DFT results

compound, system, functional, remark, desorption energy of the etch product [eV]
bare wz-ZnO(10-10), "reaction ZnCl2(CH3CN)2* + 2 H* (on O) → Zn vacancy holding 2 H + ZnCl2(CH3CN)2(g) at a top Zn atom (originally bonded to 3 O), lateral cell area of 1.34 nm²", ωB97M-V//r2SCAN+rVV10, not checked against measurements; a state may be metastable, 3.20